* Ta solute occupying a host-atom site in the Σ5 (310)/[001] symmetric tilt GB of fcc Cu, 0 K tensile test normal to the GB at fixed cross section, one Ta solute per 0.20 nm² of GB, bicrystal model with 40 sites, 3.6 Å smallest width and 12 Å GB spacing, elongation relative to the clean bicrystal, tension positive: DFT-PBEsol normal stress σ at a strain of 0% -1.4 GPa, normal stress σ at a strain of 3% 4.6 GPa, normal stress σ at a strain of 6% 9.9 GPa, normal stress σ at a strain of 9% 14.1 GPa, normal stress σ at a strain of 12% 17.3 GPa, normal stress σ at a strain of 15% 19.8 GPa